Computed values

Na2Tl (space group P-3m1)
functional: r2SCAN
ΔH_f: -0.11 eV atom⁻¹

Cs2CuGeBr2Cl4 (space group I4/mmm), no spin
functional: r2SCAN+rVV10
ΔH_f: -1.42 eV atom⁻¹

LiPd2In (space group Fm-3m)
functional: r2SCAN
volume per atom: 15.5 Å^3/atom

RaNiO3 (space group P63/mmc), temperature: 300
functional: Boltzmann equation in PET-MAD, on a structure that the potential relaxed and DFT didn't
MLIP-BTE ⟨κ_lat⟩ at room temperature: 15.93 W/mK
MLIP-BTE lattice thermal conductivity κ_L in the best-conducting direction at room temperature: 42.36 W/mK
smallest eigenvalue of κ_lat (ML potential, phonon BTE, T = 300 K): 2.72 W/mK
κ_ph anisotropy ratio (max/min, 300 K, MLFF + BTE): 15.57
average isotopically pure lattice thermal conductivity at room temperature (BTE, machine-learning potential): 16.87 W/mK
MLIP-BTE average phonon linewidth normalized by frequency at room temperature: 1.2 %

GaNH2 (space group P-3m1)
functional: r2SCAN+rVV10
volume per atom: 10.6 Å^3/atom

YRu3B2 (space group P6/mmm)
functional: r2SCAN
photon-energy span of the hyperbolic band: 0.00 eV
CIE 1976 a,b chroma: 11
lightness L*: 73
CIELAB a*: 11
b* color value (+ yellow, − blue): 1
minimum principal-axis plasma energy ħω_p,min: 3.89 eV

BaNbO2N (space group Ima2)
functional: r2SCAN
conduction-band effective mass: 0.24 m_e

KFePdO4 (space group P2/m)
functional: r2SCAN
volume per atom: 14.2 Å^3/atom